A neutral rubidium monovacancy (V_Rb) in RbClF (I4/mmm, #139) (30-site supercell) was studied in r²SCAN, where its computed width of the largest electronic gap close to EF equals 3.495 eV and its computed ε(lowest unoccupied) − ε(highest occupied) equals 0.000 eV.
Within HISS, a (1 0 0)-oriented surface of Cd4MnS4Se (I-4, #82) (9.2 Å slab) is found to have an electron affinity χ of 3.7 eV.
Zn4SbPN6 (Cm) was studied in GGA-PBEsol, where its CBM effective mass equals 0.20 m_0.
Within GGA-PBEsol, Mg3ZnIn (C2/m, #12) is found to have a lowest zone-center optical phonon frequency (negative if imaginary) of 55.01 cm^-1.